| formula | symmetry | case | theory | computed band gap [eV] |
|---|---|---|---|---|
| Ag<sub>4</sub>ClI<sub>3</sub> | Cm, No. 8 | at 0.5 GPa | HSE06@PBE | 2.3 |
| YAl<sub>3</sub>B<sub>2</sub>N<sub>6</sub> | P3m1, No. 156 | - | HSE06 | 0.0 |